| formula | space group | theory | result |
|---|---|---|---|
| Y4O(NO3)(OH)9 | P21 | r2SCAN | elastic stiffness constant C11 137 GPa; elastic stiffness constant C12 47.4 GPa; elastic stiffness constant C13 48.0 GPa; elastic stiffness constant C22 115 GPa; elastic stiffness constant C23 44.0 GPa; elastic stiffness constant C33 107 GPa |
| Y2IrPdAl4 | Amm2 | r2SCAN | elastic stiffness constant C44 37.4 GPa; elastic stiffness constant C55 57.5 GPa; elastic stiffness constant C66 90.2 GPa |
| C13H15BrO3 | P21 | r2SCAN+rVV10 | elastic stiffness constant C46 1.7 GPa |
| C6H15BrN2O4 | P21 | r2SCAN+rVV10 | elastic stiffness constant C44 10.0 GPa; elastic stiffness constant C55 2.7 GPa; elastic stiffness constant C66 2.8 GPa; elastic stiffness constant C15 2.3 GPa; elastic stiffness constant C25 0.8 GPa; elastic stiffness constant C35 1.4 GPa |
| Nb6PdV | I4/mmm | r2SCAN | elastic stiffness constant C11 231 GPa; elastic stiffness constant C12 138 GPa; elastic stiffness constant C13 139 GPa; elastic stiffness constant C33 264 GPa; elastic stiffness constant C44 42.6 GPa; elastic stiffness constant C66 54.7 GPa |
| Al2CNb4 | Fd-3m | r2SCAN | elastic stiffness constant C11 362 GPa; elastic stiffness constant C12 113 GPa; elastic stiffness constant C44 88.6 GPa |
| HfMgO6V2 | P1 | r2SCAN+U | elastic stiffness constant C24 5.7 GPa; elastic stiffness constant C25 4.1 GPa; elastic stiffness constant C26 -5.8 GPa; elastic stiffness constant C34 3.8 GPa; elastic stiffness constant C35 2.8 GPa; elastic stiffness constant C36 0.0 GPa |
| AlCrF6Ga | C2 | r2SCAN+U | elastic stiffness constant C46 -3.1 GPa |